Calculated properties

Nb2Cr3Si (space group R-3m) was studied in r²SCAN (remark: metallic, and in good metals electrons carry most of the heat), where its Pugh's ductility index (B/G) equals 1.94, its longitudinal acoustic velocity equals 7.33 km s⁻¹, its transverse sound velocity equals 4.06 km s⁻¹, its average speed of sound equals 4.52 km s⁻¹, its characteristic Debye temperature Θ equals 562 K and its minimum phonon thermal conductivity equals 1.5 W/(m·K). La5As4S (space group I4/mmm) was studied in r2SCAN+rVV10 (remark: metallic, and in good metals electrons carry most of the heat), where its Pugh's ductility index (B/G) equals 1.66, its longitudinal acoustic velocity equals 4.75 km s⁻¹, its transverse sound velocity equals 2.74 km s⁻¹, its average speed of sound equals 3.04 km s⁻¹, its characteristic Debye temperature Θ equals 296 K and its minimum phonon thermal conductivity equals 0.61 W/(m·K). MnCoSeO6 (space group C2/c) was studied in r2SCAN+U, where its Pugh's ductility index (B/G) equals 2.09, its longitudinal acoustic velocity equals 7.26 km s⁻¹, its transverse sound velocity equals 3.93 km s⁻¹, its average speed of sound equals 4.38 km s⁻¹, its characteristic Debye temperature Θ equals 615 K and its minimum phonon thermal conductivity equals 1.9 W/(m·K). Within r²SCAN, ThCN (space group C2/m) is found to have a Pugh's ductility index (B/G) of 2.89, a longitudinal acoustic velocity of 4.30 km s⁻¹, a transverse sound velocity of 2.09 km s⁻¹, an average speed of sound of 2.35 km s⁻¹, a characteristic Debye temperature Θ of 272 K and a minimum phonon thermal conductivity of 0.71 W/(m·K). AlZn4Ag3La2 (space group P-4m2) was studied in r²SCAN (remark: metallic, and in good metals electrons carry most of the heat), where its Pugh's ductility index (B/G) equals 5.07, its longitudinal acoustic velocity equals 3.69 km s⁻¹, its transverse sound velocity equals 1.46 km s⁻¹, its average speed of sound equals 1.65 km s⁻¹, its characteristic Debye temperature Θ equals 179 K and its minimum phonon thermal conductivity equals 0.49 W/(m·K). Ag4SrSb2 (space group R-3m) was studied in r²SCAN (remark: metallic, and in good metals electrons carry most of the heat), where its Pugh's ductility index (B/G) equals 4.39, its longitudinal acoustic velocity equals 3.12 km s⁻¹, its transverse sound velocity equals 1.30 km s⁻¹, its average speed of sound equals 1.48 km s⁻¹, its characteristic Debye temperature Θ equals 153 K and its minimum phonon thermal conductivity equals 0.39 W/(m·K). Within r²SCAN, NbMoPt6 (space group Pmm2) (remark: metallic, and in good metals electrons carry most of the heat) is found to have a Pugh's ductility index (B/G) of 2.79, a longitudinal acoustic velocity of 4.76 km s⁻¹, a transverse sound velocity of 2.34 km s⁻¹, an average speed of sound of 2.63 km s⁻¹, a characteristic Debye temperature Θ of 315 K and a minimum phonon thermal conductivity of 0.85 W/(m·K). SnCr2SrO6 (space group R3) was studied in r2SCAN+U, where its Pugh's ductility index (B/G) equals 1.90, its longitudinal acoustic velocity equals 7.02 km s⁻¹, its transverse sound velocity equals 3.91 km s⁻¹, its average speed of sound equals 4.35 km s⁻¹, its characteristic Debye temperature Θ equals 574 K and its minimum phonon thermal conductivity equals 1.6 W/(m·K). Within r²SCAN, tricopper silicide (Cu3Si) (space group Pmm2) (remark: metallic, and in good metals electrons carry most of the heat) is found to have a Pugh's ductility index (B/G) of 2.70, a longitudinal acoustic velocity of 5.54 km s⁻¹, a transverse sound velocity of 2.76 km s⁻¹, an average speed of sound of 3.09 km s⁻¹, a characteristic Debye temperature Θ of 406 K and a minimum phonon thermal conductivity of 1.2 W/(m·K). SnAl5Sr5 (space group P-6m2) was studied in r²SCAN (remark: metallic, and in good metals electrons carry most of the heat), where its Pugh's ductility index (B/G) equals 1.59, its longitudinal acoustic velocity equals 4.43 km s⁻¹, its transverse sound velocity equals 2.59 km s⁻¹, its average speed of sound equals 2.88 km s⁻¹, its characteristic Debye temperature Θ equals 279 K and its minimum phonon thermal conductivity equals 0.57 W/(m·K). HfMg2BiO6 (space group R3) was studied in r²SCAN, where its Pugh's ductility index (B/G) equals 1.80, its longitudinal acoustic velocity equals 5.74 km s⁻¹, its transverse sound velocity equals 3.25 km s⁻¹, its average speed of sound equals 3.61 km s⁻¹, its characteristic Debye temperature Θ equals 470 K and its minimum phonon thermal conductivity equals 1.3 W/(m·K). RhCoMnSb (space group F-43m) was studied in r²SCAN (remark: metallic, and in good metals electrons carry most of the heat), where its Pugh's ductility index (B/G) equals 2.44, its longitudinal acoustic velocity equals 5.28 km s⁻¹, its transverse sound velocity equals 2.72 km s⁻¹, its average speed of sound equals 3.04 km s⁻¹, its characteristic Debye temperature Θ equals 370 K and its minimum phonon thermal conductivity equals 0.99 W/(m·K). Within r²SCAN, Zr2Ba3O6 (space group I4/mmm) (remark: metallic, and in good metals electrons carry most of the heat) is found to have a Pugh's ductility index (B/G) of 1.64, a longitudinal acoustic velocity of 5.51 km s⁻¹, a transverse sound velocity of 3.20 km s⁻¹, an average speed of sound of 3.55 km s⁻¹, a characteristic Debye temperature Θ of 407 K and a minimum phonon thermal conductivity of 0.98 W/(m·K). Within r²SCAN, MnCoRuSb (space group F-43m) (remark: metallic, and in good metals electrons carry most of the heat) is found to have a Pugh's ductility index (B/G) of 2.48, a longitudinal acoustic velocity of 5.42 km s⁻¹, a transverse sound velocity of 2.78 km s⁻¹, an average speed of sound of 3.11 km s⁻¹, a characteristic Debye temperature Θ of 382 K and a minimum phonon thermal conductivity of 1.0 W/(m·K). HfRhPtAu (space group I-4m2) was studied in r²SCAN (remark: metallic, and in good metals electrons carry most of the heat), where its Pugh's ductility index (B/G) equals 2.50, its longitudinal acoustic velocity equals 4.40 km s⁻¹, its transverse sound velocity equals 2.25 km s⁻¹, its average speed of sound equals 2.52 km s⁻¹, its characteristic Debye temperature Θ equals 296 K and its minimum phonon thermal conductivity equals 0.77 W/(m·K). SrHfAs2 (space group R-3m) was studied in r²SCAN (remark: metallic, and in good metals electrons carry most of the heat), where its Pugh's ductility index (B/G) equals 1.47, its longitudinal acoustic velocity equals 4.50 km s⁻¹, its transverse sound velocity equals 2.69 km s⁻¹, its average speed of sound equals 2.98 km s⁻¹, its characteristic Debye temperature Θ equals 304 K and its minimum phonon thermal conductivity equals 0.65 W/(m·K). BaSbAs2 (space group C2/m) was studied in r2SCAN+rVV10, where its Pugh's ductility index (B/G) equals 1.59, its longitudinal acoustic velocity equals 3.53 km s⁻¹, its transverse sound velocity equals 2.07 km s⁻¹, its average speed of sound equals 2.29 km s⁻¹, its characteristic Debye temperature Θ equals 220 K and its minimum phonon thermal conductivity equals 0.45 W/(m·K). Within r²SCAN, Al6Ga3Zn2 (space group R-3m) (remark: metallic, and in good metals electrons carry most of the heat) is found to have a Pugh's ductility index (B/G) of 3.98, a longitudinal acoustic velocity of 4.76 km s⁻¹, a transverse sound velocity of 2.06 km s⁻¹, an average speed of sound of 2.33 km s⁻¹, a characteristic Debye temperature Θ of 276 K and a minimum phonon thermal conductivity of 0.78 W/(m·K). AgPt3Sr4 (space group Pmm2) was studied in r²SCAN (remark: metallic, and in good metals electrons carry most of the heat), where its Pugh's ductility index (B/G) equals 2.14, its longitudinal acoustic velocity equals 3.20 km s⁻¹, its transverse sound velocity equals 1.72 km s⁻¹, its average speed of sound equals 1.92 km s⁻¹, its characteristic Debye temperature Θ equals 189 K and its minimum phonon thermal conductivity equals 0.41 W/(m·K). LaC (space group C2/m) was studied in r2SCAN+rVV10 (remark: metallic, and in good metals electrons carry most of the heat), where its Pugh's ductility index (B/G) equals 3.80, its longitudinal acoustic velocity equals 3.08 km s⁻¹, its transverse sound velocity equals 1.36 km s⁻¹, its average speed of sound equals 1.53 km s⁻¹, its characteristic Debye temperature Θ equals 157 K and its minimum phonon thermal conductivity equals 0.38 W/(m·K). Ni6RhPd (space group P4/mmm) was studied in r²SCAN (remark: metallic, and in good metals electrons carry most of the heat), where its Pugh's ductility index (B/G) equals 2.13, its longitudinal acoustic velocity equals 5.88 km s⁻¹, its transverse sound velocity equals 3.16 km s⁻¹, its average speed of sound equals 3.52 km s⁻¹, its characteristic Debye temperature Θ equals 463 K and its minimum phonon thermal conductivity equals 1.3 W/(m·K). Within r²SCAN, Au2Ag3Pd3 (space group Immm) (remark: metallic, and in good metals electrons carry most of the heat) is found to have a Pugh's ductility index (B/G) of 3.39, a longitudinal acoustic velocity of 3.90 km s⁻¹, a transverse sound velocity of 1.79 km s⁻¹, an average speed of sound of 2.02 km s⁻¹, a characteristic Debye temperature Θ of 237 K and a minimum phonon thermal conductivity of 0.65 W/(m·K). Within r2SCAN+rVV10, C16H30N4O2S2 (space group P-1) is found to have a Pugh's ductility index (B/G) of 2.35, a longitudinal acoustic velocity of 3.95 km s⁻¹, a transverse sound velocity of 2.06 km s⁻¹, an average speed of sound of 2.31 km s⁻¹, a characteristic Debye temperature Θ of 337 K and a minimum phonon thermal conductivity of 1.1 W/(m·K). Within r²SCAN, Ta2GeC (space group R3m) (remark: metallic, and in good metals electrons carry most of the heat) is found to have a Pugh's ductility index (B/G) of 1.98, a longitudinal acoustic velocity of 5.39 km s⁻¹, a transverse sound velocity of 2.96 km s⁻¹, an average speed of sound of 3.30 km s⁻¹, a characteristic Debye temperature Θ of 407 K and a minimum phonon thermal conductivity of 1.1 W/(m·K).